crystal	symmetry	case	expt.	theory	remark	surface energy σ [J/m^2]
ZrN	P63/mmc	(10-10) surface, 5.5 Å film	-	r2SCAN	doubtful: it includes the strain energy of another functional's geometry	1.6
ordered HgS0.5Te0.5(11-20) surface	R3m	d_slab = 4.4 Å	-	PBE	doubtful: it includes the strain energy of another functional's geometry	0.0
CdHgTe2	P3m1	(11-20) surface, 9.2 Å film	-	PBEsol	-	0.2
tetrataenite (NiFe)	-	(110) face, d_slab = 8.7 Å	-	PET-OMat-S (machine-learned potential)	-	2.5
rock-salt HfN	Fm-3m	(110) surface, 14.5 Å film	-	LDA	doubtful: it includes the strain energy of another functional's geometry	3.4
α-nickel(II) sulfide(10-10) surface	P63/mmc	d_slab = 8.8 Å	-	PBEsol	-	0.6
ordered PbS0.5Te0.5(11-20) surface	P3m1	d_slab = 4.3 Å	-	MACE-MPA-0 (machine-learned potential)	-	0.2
Bi2 Pd1 Pt1 Y2(11-20) surface	R3m	d_slab = 9.4 Å	-	PBEsol	-	1.2
ZrTaIr2Si2	Pmn21	(100) surface, 5.8 Å film	-	PET-OMat-S (machine-learned potential)	-	2.5
α-quartz germanium dioxide(0001) surface	-	d_slab = 5.6 Å	-	LDA	-	2.0
Fe3 Sn1(110) surface	Fm-3m	d_slab = 4.2 Å	-	LDA	doubtful: it includes the strain energy of another functional's geometry	1.9
SrCu2Ga	R-3m	(11-20) surface, 8.5 Å film	-	PBEsol	-	1.1
Ga2 Ir1 Li1(110) surface	Fm-3m	d_slab = 4.3 Å	-	r2SCAN	-	1.1
Cu2O	Pn-3m	(111) surface, 7.5 Å film	-	PBE	-	0.8
wurtzite aluminum phosphide(10-10) surface	-	d_slab = 6.7 Å	-	MS2	doubtful: it includes the strain energy of another functional's geometry	0.9
bcc vanadium(110) surface	-	d_slab = 8.4 Å	V (bcc, Im-3m): mean surface energy = 2.5 J/m²	r2SCAN	-	2.6